DFT results

HSEsol gives Hf2MoFe in Fm-3m a Poisson's ratio (Voigt–Reuss–Hill average) of 0.335, a vL (polycrystal) of 4.511 km s⁻¹, an isotropic aggregate VS of 2.247 km s⁻¹ and a Debye temperature from elastic constants of 296.1 K.

EV93 predicts that NaSc2NbO6 in R3 has a mean high-frequency relative permittivity of 4.385, a direction-averaged n(0) of 2.094 and a refractive index difference ne − no of -0.066.

vdW-DF-cx gives MoN2 in P-6m2 a V/N of 9.4 Å^3/atom.

r2SCAN+rVV10 predicts that Sc4In3N7 in R3m has a calculated E_gap of 1.16 eV.

r²SCAN predicts that RuPdGa2 in Fm-3m has a unit cell dimension a of 6.055 Å, a mass density of 10.38 g/cm3 and an average distance from each atom to its closest neighbor of 2.622 Å.

GGA-PBEsol gives Ag2CoBr4 in I-42m an isotropic aggregate VS of 0.962 km s⁻¹ and a Debye temperature from elastic constants of 104.9 K.

SevenNet-l3i5 (machine-learned potential) gives Cs3RbAuI2Cl in Pm a heat of formation of -1.39 eV per atom.

GGA-PBEsol predicts that K2CdBr4 in C2/m has a heat of formation of -1.48 eV per atom.

AM05 predicts that La2CuAuZn4SnGe in Amm2 has a density of electronic states g(E) within roughly 0.4 eV on either side of the Fermi level of 0.407 states/eV per atom.

GGA-PBEsol predicts that Rb2CdF4 in I4/mmm (remark: without LO-TO splitting) has an ω_max(Γ) of 409 1/cm.

AM05 gives Hf8TeSeS2 in Imm2 a calculated E_gap of 0.00 eV.

AM05 predicts that V5Cr in P4/mmm has a density of electronic states g(E) within roughly 0.2 eV on either side of the Fermi level of 1.530 states/eV per atom.

PET-MAD-S 1.6 (machine-learned potential) gives Cu2In2B in Immm (remark: without LO-TO splitting) an ω_max(Γ) of 454 1/cm.

r²SCAN gives Al2In2PAs3 in C2/m ((001) biaxial strain, ε = +3.6%) a lowest Γ-point phonon frequency excluding acoustic modes (imaginary reported as negative) of -57.57 1/cm.

r²SCAN predicts that Ba3HgN2O in P4/mmm has an effective mass of electrons of 0.42 m0.

rev-vdW-DF2 gives Sc2InGaS6 in Pm (remark: doubtful) an effective mass of electrons of 0.98 m0.